compound  symmetry  functional  result
Mg2Hg4Se5S  Cm  HSE06  calculated smallest direct gap 1.159 eV
CsGeAs  P3m1  PBEsol  shear modulus (Hill average) 18.45 GPa; Young's modulus (Hill average) 46.61 GPa; elastic constant C11 62.74 GPa; elastic constant C12 18.89 GPa; elastic constant C13 21.02 GPa